crystal, case, theory, remark, harmonic wavenumber [cm-1]
amorphous SiO2 with 4.1 OH/nm², "band of the O-H stretch of hydrogen-bonded OH bonded to Si (the 2nd highest in wavenumber of 3 such; one mode per cell) at the reacting site before the step O-H* + O-Hf(C5H5)(NMe2)2* → (O)2Hf(C5H5)(NMe2)* + HNMe2 (earlier: HfCp(NMe2)3 binds at O-H and loses NMe2 as HNMe2), A_cell = 1.5 nm²", GGA-PBEsol, "such values missed their lab check in r2SCAN+rVV10; one small patch, and a learned potential made the glass", 3139